Calculated properties

monoclinic ZrO2 [P21/c], N on O's site next to interstitial H, charge +1, spin 1/2, on the O site with 3 Zr at a mean 2.09 Å, about C1 symmetry, nucleus: Zr with 6 O at 2.10 to 2.22 Å, 1 N at 2.22 Å and 1 H at 2.38 Å, 2.22 Å from the atom with the most spin
functional: DD-PBE0 on HSE06 geometries
remark: this charge is never the stable one; the isotropic part lacks core polarization
axial ⁹¹Zr hyperfine coupling b (A∥ = a + 2b): -1.54 MHz

ordered Hf$_{0.5}$Zr$_{0.5}$O$_2$ [Pc], F$_{O}$-H$_{i}$, polar orthorhombic phase, Hf and Zr in alternate (001) planes, charge -1, spin 1/2, on the O site with 1 Hf and 2 Zr at a mean 2.11 Å, about C1 symmetry, nucleus: Zr with 1 H at 2.04 Å, 6 O at 2.06 to 2.55 Å and 1 F at 2.50 Å, 3.51 Å from the atom with the most spin
functional: PBEsol on HSE06 geometries
remark: hardly checked against measurements for such a metal; this charge is never the stable one; the orbital term is left out, and may be large; the isotropic part lacks core polarization
axial ⁹¹Zr hyperfine coupling b (A∥ = a + 2b): -8.49 MHz